Calculated properties

LaSnBi (Cmcm) by r2SCAN+rVV10 -> mean Bader basin volume (La) 24.5 Å³, mean Bader basin volume (Sn) 34.4 Å³, mean Bader basin volume (Bi) 34.3 Å³